Computed values

Q: What does r²SCAN with HSE06 band edges give for the InAlAs2(001)/Pt2Si interface (remark: this method failed a lab check: a barrier's change between two contacts on one III–V crystal; this method failed a lab check: a barrier's change between two nitrides or other such compounds on Si or Ge)?
A: The φBn is 0.78 eV and the φBp is 0.58 eV.